Simulation summary

We ran r²SCAN on VHO (space group F-43m, No. 216) and found that its conduction-band effective mass is 1.90 m0.